Q: What does SevenNet-0+D3(BJ) (machine-learned potential) give for RuNO₂F₆ (space group Cmmm, No. 65) (remark: doubtful: it relaxed to a cell whose proportions differ from the given one's by over 8%)?
A: The mean atomic volume is 13.8 Å3/atom.